Simulation summary

an estimate of Eu²⁺'s light (r2SCAN+U ΔSCF and a learned potential's force constants) gives Rb2SiF6 (Fm-3m) an estimated Eu²⁺ emission bandwidth at 300 K of 158 meV.